Computed values

bare monoclinic HfO2(001), surface Hf atom (bonded to 4 O, and to 2 C of the adsorbate; 0.8 Å below the adsorbate-free surface's top heavy atom) beside intact adsorbed RuCp2, coverage 0.95 per nm² by PBEsol ΔSCF on r²SCAN+rVV10 geometries (remark: its lab check passed, but had no case like this; the surface is metastable, as it has a lower form; its calibration, in a metal, may not carry over; a bond of the surface opens; less sure, as electrons probably drifted into a level that the hole pulls down; less sure for a transition metal in a compound) => Hf 4f7/2 binding energy (referenced to the vacuum level of the adsorbate-free surface, calibrated to one measured line) 21.86 eV
tantalum heminitride (No. 162), Bi replacing Ta by PBEsol on r²SCAN geometries (remark: not checked against measurements) => defect formation energy of dissolved Bi, chemical potentials fixed by bulk Bi and bulk Ta 5.33 eV
CHOH* → HCO* + H* on Al/Cu-terminated η2-CuAl(001) (axes b < c < a) by r²SCAN+rVV10//rev-vdW-DF2 (remark: the same calculation in rev-vdW-DF2 missed its lab check) => activation energy from the adsorbed reactant 0.73 eV
the gas-phase reaction CH2CCHNH2 → CHCCHNH2 + H by ωB97M(2)//PBE0-D3(BJ) (remark: not checked against measurements) => reaction enthalpy ΔrH at T = 298 K 353.9 kJ/mol
amorphous SiO2 slab bearing 4.1 OH per square nanometer of surface, band of the torsion of OH bonded to Si (one mode per cell) at the reacting site after the step O-H* + O-Hf(OH)3* → (O)2Hf(OH)2* + H2O (earlier: HfCl4 binds at O-H and loses Cl as HCl, then H2O replaces the grafted group's Cl with OH, releasing HCl (three times)), 1.5 nm² cell by r²SCAN+rVV10 (remark: not checked against measurements; one small patch, and a learned potential made the glass; the product may have lower forms) => IR intensity per cell with the field normal to the surface 26 km/mol
prereaction complex for gas-phase formation of BCl2NHC(CH3)3 and HCl from BCl3 and (CH3)3CNH2 by protonolysis, singlet by PW6B95-D3(BJ)//ωB97X-D3(BJ) (remark: not checked against measurements) => enthalpy minus the summed enthalpies of the isolated reactants, all at 298 K -105.2 kJ/mol
clean (101) face of TiO2 in the anatase structure, C atom (in CH3Al; bonded to 3 H and Al) of the adsorbed product of the step AlMe2* → AlMe* + Me* (earlier: AlMe3 monomer dissociates at its bond to Me), coverage 0.86 per nm² by r²SCAN ΔSCF on r²SCAN+rVV10 geometries (remark: its lab check passed, but had no case like this; the product may have lower forms) => C 1s binding energy (referenced to the vacuum level of the adsorbate-free surface, calibrated to one measured line) 288.93 eV
aqueous conversion of [Bi(C6H5O2)(H2O)6]²⁺ (distorted pentagonal bipyramidal, singlet, ligand bound by 1 phenolic O, protonated at phenolic O) to [Bi(C6H5O2)(H2O)5]²⁺ (pentagonal bipyramidal, singlet, ligand bound by 1 phenolic O and 1 phenolic OH, protonated at coordinated phenolic O), balanced by liquid water; ligand, in any protonation state: catecholate by ωB97M-V/SMD//B3LYP-D4 with no outer waters (remark: not checked against measurements) => standard Gibbs energy difference (products − reactants) at 25 °C -13.8 kJ/mol
ZnO(0001) (wurtzite, hydroxylated, 5.6 bridging OH/nm²), surface O atom (bonded to 2 H and Zn; donating 3 H bonds to O; 0.5 Å above the adsorbate-free surface's top heavy atom) beside reacted H2O2 (split into HO2 (on Zn) and H (on O)), coverage 0.92 per nm² by HSE06 ΔSCF on r²SCAN+rVV10 geometries (remark: the slab has an unscreened polarization field; the slab's own field lowers the top's lines by roughly 0.2 eV against the substrate's; other products may be lower) => O 1s binding energy (referenced to the vacuum level of the adsorbate-free surface, calibrated to one measured line) 535.93 eV, O 1s relative binding energy (substrate line set to zero) 2.82 eV
4H-carborundum, Mg-O pair (Mg_Si–O_i), 4H polytype, charge 0, on the C site with 4 Si at 1.88 to 1.90 Å and the Si site with 4 C at 1.88 to 1.89 Å, atom: C with 1 O at 1.32 Å, 2 Si at 1.83 to 1.84 Å and 1 Mg at 2.41 Å, 1.3 Å from the defect by DFT (r2SCAN) => C Bader charge q (ground state) -0.64 e
third transition state in the aqueous cleavage of the Si-O bond of Si(NH2)3-OSiH3 (a cluster model of silicon oxynitride) by HF with H3PO4, 3 further explicit waters, etchant at 1 mol/L, its parts already together, associative path; at this point: H transfer by B3LYP-D4/C-PCM => interatomic distance r(Si-O) for the bond to the departing group 1.614 Å, imaginary frequency magnitude 427 cm-1
step HCl* → Cl* + H* on the Si-terminated IrSi(011) surface, axes b < a < c, with a P precoverage of 10.2 nm⁻², 1.57 nm² cell by RPBE//rev-vdW-DF2 (remark: not checked against measurements; the surface itself rearranges; the layer rearranges into a higher form than its reference, and a lower one may exist; an adsorbed state may be short-lived) => ΔrE for separately adsorbed species -0.04 eV